[vdW-DF] MoSeTe, nanosheet, bilayer, 180° twist, Te on top of Mo: adhesion energy between the two layers = 0.264 J m-2
[SCAN] orthorhombic TiNbCo₂Pt₂Al₂ (space group Pmmm, #47), 1/1 superlattice (remark: doubtful: the average over energy may be far from the value at the Fermi level itself, and can even change the other way): density of states within about 0.4 eV of the Fermi energy = 0.800 states/eV per atom